{"compound": "Ba2ZnGa2", "space_group": "C2/m", "method": "r2SCAN", "mean atoms-in-molecules (AIM) charge on Ba [e]": 1.09, "mean atoms-in-molecules (AIM) charge on Zn [e]": -0.41, "mean atoms-in-molecules (AIM) charge on Ga [e]": -0.89}
{"compound": "orthorhombic Y2ScRhGa3Ge2", "space_group": "Amm2, orthorhombic", "method": "r2SCAN", "CIELAB lightness L*": 76, "CIELAB a*": 2, "b*": -4, "CIELAB chroma": 4}
{"compound": "cubic SrInSn4", "space_group": "F-43m, cubic", "method": "r2SCAN", "ε″ (interband, 0.5 eV)": 225, "ε″ (interband, 0.75 eV)": 140, "ε″ (interband, 1 eV)": 66, "ε″ (interband, 1.25 eV)": 40, "ε″ (interband, 1.5 eV)": 34, "ε″ (interband, 2 eV)": 21}
{"compound": "tetragonal SrMg30TiO32", "space_group": "P4/mmm, tetragonal", "method": "HSE06", "theoretical electronic band gap [eV]": 1.72}
{"compound": "RbSrZnBr5", "space_group": "C2/c", "method": "HSE06", "theoretical electronic band gap [eV]": 5.08}
{"compound": "monoclinic Rb3KCe2Se6", "space_group": "C2/m, monoclinic", "method": "r2SCAN+rVV10", "mean atoms-in-molecules (AIM) charge on Rb [e]": 0.79, "mean atoms-in-molecules (AIM) charge on K [e]": 0.79, "mean atoms-in-molecules (AIM) charge on Ce [e]": 1.86, "mean atoms-in-molecules (AIM) charge on Se [e]": -1.15}
{"compound": "Sc10Sb3As3", "space_group": "P-62m", "method": "r2SCAN", "magnetisation μ0M [T]": 0.088, "Fermi-level spin polarization [%]": 3}
{"compound": "triclinic SrAg2PuCl8", "space_group": "P-1, triclinic", "method": "r2SCAN+U", "Pu-site μ_spin magnitude (incl. SOC) [μB]": 3.79}
{"compound": "tetragonal Pt2CuZn5", "space_group": "I4/mmm, tetragonal", "method": "r2SCAN", "mean atoms-in-molecules (AIM) charge on Pt [e]": -0.86, "mean atoms-in-molecules (AIM) charge on Cu [e]": -0.07, "mean atoms-in-molecules (AIM) charge on Zn [e]": 0.36}
{"compound": "Ta2CrMn8Al", "space_group": "Cm", "method": "r2SCAN", "maximum integrated spin magnetization within an atomic sphere [μB]": 3.13}
{"compound": "orthorhombic K4OBrCl", "space_group": "Cmcm, orthorhombic", "method": "r2SCAN+rVV10", "NN K–O separation [Å]": 2.52, "NN K–Cl separation [Å]": 3.19, "NN K–Br separation [Å]": 3.23}
{"compound": "monoclinic C6H4BCl3N2Se", "space_group": "C2/m, monoclinic", "method": "r2SCAN+rVV10", "per-atom electron population of the occupied N(2p) states": 3.6, "mean energy of the filled nitrogen 2p states measured from the valence band edge [eV]": -4.85, "per-atom electron population of the occupied Se(4p) states": 3.0, "mean energy of the filled selenium 4p states measured from the valence band edge [eV]": -3.90, "per-atom electron population of the occupied Cl(3p) states": 5.3, "mean energy of the filled chlorine 3p states measured from the valence band edge [eV]": -2.45}
{"compound": "FeU2S5", "space_group": "C2/c", "method": "r2SCAN", "separation of the two highest valence bands in the VBM spin channel [eV]": 0.03}
{"compound": "monoclinic InSbI4", "space_group": "C2/m, monoclinic", "method": "r2SCAN+rVV10 shifted to the HSE06 gap", "refractive index for 589 nm light polarised at an angle of 29° to the a-axis": 2.94, "n at 589 nm along the indicatrix axis 42° from the crystallographic c axis": 3.03, "RI at 589 nm (along b)": 3.25}
{"compound": "orthorhombic Ti3GeC", "space_group": "Cmcm, orthorhombic", "method": "r2SCAN", "reflectivity for light of wavelength 450 nm [%]": 47, "reflectivity for light of wavelength 550 nm [%]": 45, "reflectivity for light of wavelength 633 nm [%]": 47, "reflectivity for light of wavelength 650 nm [%]": 48}
{"compound": "tetragonal Zn8Ga", "space_group": "I4/mmm, tetragonal", "method": "r2SCAN", "nearest-neighbour Zn–Zn distance [Å]": 2.71, "NN Zn–Ga separation [Å]": 2.77}
{"compound": "tetragonal La5Sn2Sb", "space_group": "I4/mcm, tetragonal", "method": "r2SCAN", "N_5d(EF) of La in states/(eV·La atom)": 0.86, "N_4f(EF) of La in states/(eV·La atom)": 0.069, "N_5s(EF) of Sn in states/(eV·Sn atom)": 0.010, "N_5p(EF) of Sn in states/(eV·Sn atom)": 0.17, "N_5s(EF) of Sb in states/(eV·Sb atom)": 0.009, "N_5p(EF) of Sb in states/(eV·Sb atom)": 0.066}
{"compound": "tetragonal BaCe2MnS5", "space_group": "I4/mcm, tetragonal", "method": "r2SCAN shifted to the HSE06 gap", "index of refraction at 589 nm for light polarized perpendicular to the c-axis": 2.62, "index of refraction for c-polarized light (589 nm)": 2.53}
{"compound": "orthorhombic CsBa(BH4)3", "space_group": "P21212, orthorhombic", "method": "r2SCAN", "me* (DOS) [m0]": 2.3, "300 K effective density of conduction-band states NC [cm^-3]": 8.5e+19, "spacing of the two lowest CBs [eV]": 0.00, "hole effective mass mp* [m0]": 2.8, "hole density-of-states effective mass [m0]": 7.6, "effective DOS Nv (T = 300 K) [cm^-3]": 5.3e+20}
{"compound": "monoclinic K2VF6", "space_group": "C2/m, monoclinic", "method": "r2SCAN+U", "formation energy per atom [eV atom⁻¹]": -3.17}
{"compound": "orthorhombic CaNiPdO4", "space_group": "Imma, orthorhombic", "method": "r2SCAN+U", "hole mass along the a-axis [m0]": 0.71}
{"compound": "monoclinic Pd4GaBi5", "space_group": "C2/m, monoclinic", "method": "r2SCAN", "volume-normalised absorption cross-section of a small spherical particle in water over 400–700 nm [μm²/μm³]": 15, "volume-normalised absorption cross-section of a small spherical particle in water over 700–1350 nm [μm²/μm³]": 4.6}
{"compound": "PdZn2Al6", "space_group": "Immm", "method": "r2SCAN", "N_4d(EF) of Pd in states/(eV·Pd atom)": 0.063, "N_3d(EF) of Zn in states/(eV·Zn atom)": 0.011, "N_3p(EF) of Al in states/(eV·Al atom)": 0.27}
{"compound": "monoclinic Cu7Au3Al4", "space_group": "C2/m, monoclinic", "method": "r2SCAN", "reflectivity for light of wavelength 450 nm [%]": 52, "reflectivity for light of wavelength 550 nm [%]": 49, "reflectivity for light of wavelength 633 nm [%]": 60, "reflectivity for light of wavelength 650 nm [%]": 63}